Simulation summary

FeNbTe3 [P21/m, no. 11] (double counting: following, kelvin: 600) was studied in r2SCAN+DMFT at 600 K, paramagnetic, where its paramagnetic DMFT band gap equals 0.0 eV and its largest single-axis instantaneous local moment from dynamical mean-field theory equals 3.22 μ_B.
D019 Fe3Sn (double counting: fixed, kelvin: 600) was studied in r2SCAN+DMFT at 600 K with a fixed double counting, paramagnetic, where its paramagnetic DMFT band gap equals 0.0 eV, its largest dynamically screened local magnetic moment along a single axis in the paramagnetic phase (DMFT) equals 1.80 μ_B and its largest single-axis instantaneous local moment from dynamical mean-field theory equals 2.35 μ_B.
Fe21Al2B6 [Fm-3m] (double counting: fixed, kelvin: 600) was studied in r2SCAN+DMFT at 600 K with a fixed double counting, paramagnetic, where its paramagnetic DMFT band gap equals 0.0 eV.
Within r2SCAN+DMFT at 600 K with no U on the anions and a fixed double counting, paramagnetic, tetragonal CuRh2O4 (double counting: fixed, kelvin: 600) is found to have a paramagnetic DMFT band gap of 0.0 eV, a correlation-induced mass enhancement calculated with DMFT of 1.17, a DMFT Sommerfeld coefficient Cel/T per formula unit of 17.6 mJ/(mol K²), a largest dynamically screened local magnetic moment along a single axis in the paramagnetic phase (DMFT) of 0.16 μ_B and a largest single-axis instantaneous local moment from dynamical mean-field theory of 1.15 μ_B.
Mn7Os3 [P21, no. 4] (double counting: fixed, kelvin: 600) was studied in r2SCAN+DMFT at 600 K with a fixed double counting, paramagnetic, where its paramagnetic DMFT band gap equals 0.0 eV, its largest dynamically screened local magnetic moment along a single axis in the paramagnetic phase (DMFT) equals 3.28 μ_B and its largest single-axis instantaneous local moment from dynamical mean-field theory equals 3.53 μ_B.
ScMnSi [P-62m, no. 189] (double counting: fixed, kelvin: 600) was studied in r2SCAN+DMFT at 600 K with a fixed double counting, paramagnetic, where its paramagnetic DMFT band gap equals 0.0 eV, its largest dynamically screened local magnetic moment along a single axis in the paramagnetic phase (DMFT) equals 2.36 μ_B and its largest single-axis instantaneous local moment from dynamical mean-field theory equals 2.88 μ_B.
Mg2MnGa3 [Cmcm, no. 63] (double counting: fixed, kelvin: 600) was studied in r2SCAN+DMFT at 600 K with a fixed double counting, paramagnetic, where its paramagnetic DMFT band gap equals 0.0 eV, its largest dynamically screened local magnetic moment along a single axis in the paramagnetic phase (DMFT) equals 1.72 μ_B and its largest single-axis instantaneous local moment from dynamical mean-field theory equals 2.55 μ_B.
Within r2SCAN+DMFT at 600 K, paramagnetic, Ca2MnF6 [I4/mmm, no. 139] (double counting: following, kelvin: 600) is found to have a paramagnetic DMFT band gap of 7.8 eV and a largest dynamically screened local magnetic moment along a single axis in the paramagnetic phase (DMFT) of 4.90 μ_B.
FeSb2O6 [P42/mnm, no. 136] (double counting: following, kelvin: 600) was studied in PBEsol+DMFT at 600 K, paramagnetic, where its paramagnetic DMFT band gap equals 0.3 eV, its largest dynamically screened local magnetic moment along a single axis in the paramagnetic phase (DMFT) equals 3.83 μ_B and its largest single-axis instantaneous local moment from dynamical mean-field theory equals 3.86 μ_B.
Within r2SCAN+DMFT at 600 K with a fixed double counting, paramagnetic, Fe2Si [P-3m1, no. 164] (double counting: fixed, kelvin: 600) is found to have a paramagnetic DMFT band gap of 0.0 eV and a largest single-axis instantaneous local moment from dynamical mean-field theory of 2.49 μ_B.
Within r2SCAN+DMFT at 1000 K, paramagnetic, CrIrO4 [Cmmm, no. 65] (double counting: following, kelvin: 1000) is found to have a paramagnetic DMFT band gap of 0.0 eV, a largest dynamically screened local magnetic moment along a single axis in the paramagnetic phase (DMFT) of 2.64 μ_B and a largest single-axis instantaneous local moment from dynamical mean-field theory of 2.90 μ_B.
Fe4GaAl3 [Pmmm] (double counting: fixed, kelvin: 600) was studied in r2SCAN+DMFT at 600 K with a fixed double counting, paramagnetic, where its paramagnetic DMFT band gap equals 0.0 eV.